Relaxed structures from a DFT study of the reaction Cu(dmap)2* → Cu(CH3N(CH3)CH2CH(CH2)O)(dmap)* + H* on Al-terminated θ-CuAl2(001) precovered with 5.5 C2H5 per nm²

They can include metastable forms and reference structures, such as a clean host or a free molecule. Learned potentials proposed many of the starting structures, and made any amorphous part.

A slab (Al80C20Cu30H50), relaxed in rev-vdW-DF2 with the first 60 atoms held:
180
Lattice="13.5152 0 0 0 13.5152 0 0 0 27.5" pbc="T T F"
Al 2.275 0.068 6
Al 5.474 0.428 6
Al 13.447 2.275 6
Al 3.131 2.635 6
Al 7.681 2.771 6
Al 10.88 3.131 6
Al 5.338 4.978 6
Al 8.537 5.338 6
Al 13.087 5.474 6
Al 2.771 5.834 6
Al 10.744 7.681 6
Al 0.428 8.041 6
Al 4.978 8.177 6
Al 8.177 8.537 6
Al 2.635 10.384 6
Al 5.834 10.744 6
Al 10.384 10.88 6
Al 0.068 11.24 6
Al 8.041 13.087 6
Al 11.24 13.447 6
Cu 0 0 7.218
Cu 9.461 1.352 7.218
Cu 5.406 2.703 7.218
Cu 1.352 4.055 7.218
Cu 10.812 5.406 7.218
Cu 6.758 6.758 7.218
Cu 2.703 8.109 7.218
Cu 12.164 9.461 7.218
Cu 8.109 10.812 7.218
Cu 4.055 12.164 7.218
Al 3.987 0.924 8.435
Al 7.186 1.284 8.435
Al 11.736 1.419 8.435
Al 1.419 1.779 8.435
Al 9.393 3.627 8.435
Al 12.591 3.987 8.435
Al 3.627 4.122 8.435
Al 6.826 4.482 8.435
Al 1.284 6.33 8.435
Al 4.482 6.69 8.435
Al 9.033 6.826 8.435
Al 12.232 7.186 8.435
Al 6.69 9.033 8.435
Al 9.889 9.393 8.435
Al 0.924 9.529 8.435
Al 4.122 9.889 8.435
Al 12.096 11.736 8.435
Al 1.779 12.096 8.435
Al 6.33 12.232 8.435
Al 9.529 12.591 8.435
Cu 0 0 9.653
Cu 9.461 1.352 9.653
Cu 5.406 2.703 9.653
Cu 1.352 4.055 9.653
Cu 10.812 5.406 9.653
Cu 6.758 6.758 9.653
Cu 2.703 8.109 9.653
Cu 12.164 9.461 9.653
Cu 8.109 10.812 9.653
Cu 4.055 12.164 9.653
Al 5.434 0.407 10.842
Al 13.499 2.235 10.807
Al 3.13 2.61 10.808
Al 7.684 2.774 10.791
Al 10.954 3.088 10.754
Al 8.523 5.33 10.794
Al 13.155 5.539 10.822
Al 10.743 7.703 10.782
Al 8.199 8.53 10.793
Al 5.798 10.762 10.82
Al 10.418 10.928 10.77
Al 0.075 11.235 10.823
Al 8.005 13.074 10.751
Al 2.279 0.084 10.908
Al 5.243 4.975 10.888
Al 4.929 8.148 10.864
Al 2.695 10.34 10.906
Al 11.281 13.475 10.87
Al 2.727 5.837 11.046
Al 0.501 8.123 10.964
Cu 9.518 1.35 12.071
Cu 5.42 2.625 12.135
Cu 1.364 3.979 12.129
Cu 10.807 5.405 12.099
Cu 6.715 6.775 12.131
Cu 12.182 9.532 12.134
Cu 8.132 10.831 12.071
Cu 4.075 12.192 12.236
Cu 13.479 13.51 12.154
Cu 2.711 8.073 12.374
Al 7.284 1.043 12.93
Al 12.471 3.799 12.931
Al 12.281 7.176 12.941
Al 6.524 9.202 12.9
Al 1.655 11.813 12.95
Al 9.385 3.609 13.041
Al 6.939 4.463 13.012
Al 9.716 12.503 12.966
Al 9.051 6.9 13.063
Al 9.901 9.397 13.079
Al 3.522 3.633 13.316
Al 0.797 1.903 13.471
Al 1.244 6.196 13.476
Al 12.289 11.684 13.534
Al 6.413 11.971 13.496
Al 11.518 1.249 13.569
Al 4.703 0.69 13.655
Al 4.781 7.375 13.661
Al 0.748 9.234 13.651
Al 3.867 10.068 13.691
H 5.059 4.83 14.827
H 3.441 5.505 14.935
C 4.002 4.556 15.023
H 1.426 4.37 15.171
H 13.351 5.095 15.238
H 1.833 0.428 15.253
C 1.606 1.513 15.264
H 2.595 2.006 15.298
C 0.918 5.337 15.306
H 12.514 9.273 15.421
C 6.703 11.475 15.442
H 9.884 0.874 15.515
C 10.871 1.366 15.495
H 10.007 3.394 15.472
H 7.423 7.251 15.55
H 13.311 7.724 15.469
C 13.511 8.808 15.506
H 6.646 10.376 15.539
H 8.886 11.528 15.477
H 3.632 11.776 15.479
C 12.726 11.938 15.489
H 12.981 13.009 15.549
C 5.194 0.976 15.619
H 5.415 2.057 15.602
C 5.242 7.392 15.631
H 2.273 10.689 15.568
C 3.376 10.705 15.574
H 6.186 0.498 15.653
H 0.157 11.418 15.69
H 6.636 5.693 15.856
H 5.27 8.464 15.872
C 10.742 2.789 16.043
H 11.696 3.34 16.009
H 5.865 11.875 16.029
C 8.028 11.961 16.02
H 8.131 13.06 15.963
C 6.571 6.775 16.066
H 11.517 0.779 16.161
H 4.408 6.976 16.221
C 0.824 1.869 16.534
H 0.516 2.925 16.549
C 3.905 4.084 16.477
H 11.337 10.544 16.477
C 11.679 11.589 16.548
H 10.786 12.222 16.452
H 13.428 1.264 16.628
H 4.654 3.319 16.71
H 2.92 3.669 16.725
C 1.214 5.89 16.7
H 2.188 6.402 16.757
C 4.436 0.599 16.891
C 0.61 9.14 16.866
C 3.852 10.181 16.931
H 4.218 13.039 16.944
H 3.48 1.126 16.989
H 0.452 6.604 17.027
H 1.576 8.644 17.008
H 0.773 10.216 17.016
H 10.388 2.797 17.088
H 3.582 9.128 17.089
H 4.939 10.261 17.06
H 8.152 11.681 17.081
H 4.085 4.925 17.168
H 6.739 6.901 17.15
H 1.423 1.688 17.443
H 1.233 5.081 17.451
H 12.069 11.729 17.571
H 13.464 8.805 17.685
H 5.037 0.847 17.785
H 3.385 10.756 17.751
